Calculated properties

PET-OMat-S+D3(BJ) (machine-learned potential) run on PtZrHf2S8 (P-1, triclinic) (remark: doubtful: the cell and its end members may not have kept one structure) finished: enthalpy of mixing ΔH_mix from the C2/m end members HfPtS4 and HfZrS4 = 28.27 meV atom⁻¹